{"compound": "gas-phase reaction CoCp(C2Me2)(CO) → CoCp(CO) + butyne", "system": "C2Me2: 2-butyne, butyne: 2-butyne", "method": "ωB97M-V//PBE0-D3(BJ)", "remark": "this method missed its lab check; unsure, as CCSD(T) disagrees", "reaction enthalpy for bond cleavage at 298 K [kJ/mol]": 72.4, "Gibbs free energy of reaction at 298 K and 1 bar [kJ/mol]": 16, "Gibbs free energy of reaction at 500 K and 1 bar [kJ/mol]": -22, "Gibbs free energy of reaction at 700 K and 1 bar [kJ/mol]": -60}
{"compound": "Cl-covered Si(001)-2×1", "system": "reaction Ge2H6(g) + Cl* → GeH3* + GeH3Cl(g) (exchange with a surface group; the two bonds swap partners) at a surface Ge atom next to Ge, 2.36 nm² cell", "method": "rev-vdW-DF2//r2SCAN+rVV10", "remark": "not checked against measurements", "forward reaction barrier from the adsorbed state [eV]": 1.98, "relative energy of the transition state (zero = separated reactants) [eV]": 1.76, "reverse barrier height with respect to the products in their adsorbed state [eV]": 1.91}
{"compound": "wurtzite-type AlN with gadolinium substituted on 8.33% of the cation sites", "system": "(0001) film at -3% biaxial strain, one quasi-random Al44Gd4N48 cell, uniform polarization reversal through the layered hexagonal structure", "method": "DFT-LDA", "remark": "the same calculation in r2SCAN+rVV10 missed its lab check; real films switch at far lower fields", "ideal coercive field from the steepest point of the switching energy profile, forward [MV/cm]": 59.0, "ideal coercive field from the steepest point of the switching energy profile, backward [MV/cm]": 60.2}
{"compound": "clean W(110) surface", "system": "reaction Ru(tmm)(CO)3 → C7H5O3Ru* + H* (by C-H scission; Ru(tmm)(CO)3 = tricarbonyl(trimethylenemethane)ruthenium) at a full inhibitor layer of ethanol (bound by EtOH → C2H5O* + ½ H2; 6.7 per nm²), 1.48 nm² cell", "method": "r2SCAN+rVV10", "remark": "the inhibitors move aside, over an unknown barrier", "transition-state Bader charge of the reacting C atom [e]": -0.57, "transition-state Bader charge of the reacting H atom [e]": -0.20}
{"compound": "4H-silicon carbide", "space_group": "P6₃mc", "system": "P incorporated on the C sublattice complexed with the C self-interstitial, 4H polytype, charge -1, C1 symmetry, local vibrational mode: the 2nd highest of 2", "method": "PBEsol at r2SCAN's lattice", "harmonic frequency ω [cm^-1]": 995}
{"compound": "Σ65 (11 3 0)[001] symmetric tilt grain boundary in bcc Mo", "method": "LAK + Landauer transport", "remark": "the same calculation in r2SCAN missed its lab check", "RA product [fΩ m²]": 0.625, "R̄ [%]": 42.7, "conductance per area from the Landauer formula [×10¹⁵ S/m²]": 0.6820}
{"compound": "vapor-phase BH(NH₂) splitting into neutral BH and NH₂ fragments", "method": "PBE0-D3(BJ)//ωB97X-D3(BJ)", "remark": "not checked against measurements", "BDE at 0 K [eV]": 5.34}
{"compound": "Ge(110) with H termination away from the reaction site", "system": "reaction PH3(g) → PH2* + H* (dissociative adsorption) at two bonded surface atoms (bare Ge and bare Ge), 1.36 nm² cell", "method": "transition-state theory on HSE06-D3(BJ)//r2SCAN+rVV10 with a CCSD(T) cluster correction", "remark": "r2SCAN+rVV10 missed its lab check on barriers", "log10 of the reaction rate per free site in s⁻¹ from the gas at 1 Torr and 300 °C": 0.7, "log10 of the reaction rate per free site in s⁻¹ from the gas at 1 Torr and 400 °C": 0.9, "log10 of the reaction rate per free site in s⁻¹ from the gas at 1 Torr and 500 °C": 1.1, "log₁₀ of the first-order rate constant for reaction from the adsorbed state, in s⁻¹, at 300 °C": 3.8, "log₁₀ of the first-order rate constant for reaction from the adsorbed state, in s⁻¹, at 400 °C": 5.1, "log₁₀ of the first-order rate constant for reaction from the adsorbed state, in s⁻¹, at 500 °C": 6.0}
{"compound": "am-Ga₂O₃", "system": "O atom (bonded to 3 Ga at 1.85 to 1.96 Å) (the lower in coupling of 2 such), defect-free, quenched sample 2", "method": "r2SCAN meta-GGA", "remark": "such values missed their lab check; a learned potential made the glass; the sign means little, as η is near 1", "¹⁷O QCC (C_Q) [MHz]": 3.53, "EFG tensor asymmetry": 0.95}
{"compound": "two-atom system of uncharged F and Zr in free space", "system": "lowest electronic state found, relative to the separate atoms", "method": "scalar-relativistic r2SCAN", "remark": "not checked against measurements", "energy relative to the separated atoms at R = 0.15 Å [eV]": 11792.1, "energy relative to the separated atoms at R = 0.2 Å [eV]": 6926.7, "energy relative to the separated atoms at R = 0.25 Å [eV]": 4357.7, "energy relative to the separated atoms at R = 0.3 Å [eV]": 2852.2, "energy relative to the separated atoms at R = 0.35 Å [eV]": 1939.0, "energy relative to the separated atoms at R = 0.4 Å [eV]": 1367.7}
{"compound": "the reaction SiHOC(CH3)(CHC(CH3)(O))* → acac* + SiH* on Ru(10-15)", "system": "acac: acetylacetonate", "method": "harmonic transition-state theory on optB88-vdW//rev-vdW-DF2", "remark": "the same calculation in rev-vdW-DF2 missed its lab check on barriers; a bond is so stretched that an adsorbate may be little more than its pieces; the saddle has no imaginary mode on a rigid slab; a lower path, on which other bonds change too, may exist; the barrier may be far too high, as the path may not begin at the reactant's lowest pose; the saddle is mainly another motion than the bond's breaking", "lg(k_fwd/s⁻¹) at 200 °C": 0.6, "lg(k_fwd/s⁻¹) at 300 °C": 2.8, "lg(k_fwd/s⁻¹) at 400 °C": 4.3}
{"compound": "aqueous conversion of [Te(OH)3(H2O)2]⁺ (distorted square pyramidal, singlet) to [Te(OH)3(H2O)3]⁺ (octahedral, singlet)", "system": "balanced by liquid water", "method": "ωB97M-V/SMD//B3LYP-D4 with no outer waters", "remark": "not checked against measurements", "standard free energy change ΔG° at 25 °C [kJ/mol]": 5.6}
{"compound": "am-InGaZnO₄", "system": "O atom (neighbours Ga at 1.85 Å (which has 4 O), Ga at 1.85 Å (3 O), In at 2.14 Å (5 O); 2.66 Å from the defect) at an O vacancy (charge +1; the missing O was bonded to 1 In, 1 Ga and 1 Zn; nearest metals Zn at 1.9 Å, Ga at 2.0 Å, In at 2.6 Å, Ga at 2.6 Å and In at 2.9 Å)", "method": "HSE06 on r2SCAN geometries", "remark": "not checked against measurements; a learned potential made the glass; it may ionize in a larger cell; this form is never the stable one in HSE06", "A_iso(¹⁷O) [MHz]": -54.7, "¹⁷O HFC tensor principal value of least magnitude [MHz]": -44.3, "intermediate-magnitude principal value of the ¹⁷O hyperfine tensor [MHz]": -45.0, "¹⁷O hyperfine principal value (largest in magnitude) [MHz]": -74.9}
{"compound": "(110)-twinned MnP-type NiSi with Ni replaced by Al at the twin boundary", "system": "1.47 solute atoms per nm²", "method": "r2SCAN meta-GGA", "remark": "not checked against measurements", "energy of segregation from the same kind of site in bulk NiSi to the most stable site (negative if bound) [eV]": -0.66}
{"compound": "the reaction Mo((CH3)3CNH)((CH3)3CN)(NH)* + H* → Mo((CH3)3CN)(NH)* + (CH3)3CNH2* on Mo/N-terminated β-Mo2N(001)", "method": "harmonic transition-state theory on optB88-vdW//rev-vdW-DF2", "remark": "the same calculation in rev-vdW-DF2 missed its lab check on barriers; the program warned about an electronic state", "log₁₀(k_−1/s⁻¹), reverse step, per site with θ = 1 for each reacting adsorbate, T = 300 °C": -0.3}
{"compound": "amorphous Al2O3 with 7.2 OH per nm²", "system": "reaction O-H* + SiMe3(NMe2) → O-SiMe3* + HNMe2 (SiMe3(NMe2) = (dimethylamino)trimethylsilane), 1.11 nm² cell, gas at 10 Pa", "method": "transition-state theory on r2SCAN+rVV10", "remark": "this method missed its lab check on sticking probabilities; a higher saddle may lie on the way; one patch of a glass that a learned potential made; the saddle may be that of another motion; the slab has a lower form", "Arrhenius Ea of the reaction from the adsorbed state at 250 °C [eV]": 0.80, "log10 of the prefactor of the reaction from the adsorbed state in s⁻¹ at 250 °C": 13.1, "log10[k(250 °C)/s⁻¹] for the adsorbed precursor state reacting": 5.4, "log10(k_−1/s⁻¹) for the reverse step at 250 °C": 12.8, "log10 of the reactive uptake coefficient at 250 °C": -4.8}